1. Li at the Σ5 (310)[001] symmetric tilt grain boundary in fcc Cu, substituting for Cu 2.7 Å from the boundary plane, one solute atom per 0.81 nm²: r2SCAN (remark: this method missed its lab check) energy of the segregated solute minus that of the solute on a substitutional site in bulk Cu -0.05 eV